Computed values

| Formula | Space group | Functional | Enthalpy of formation [eV/atom] |
|---|---|---|---|
| Al2 Pd1 Ru1 | Fm-3m, #225 | GGA-PBEsol | -0.80 |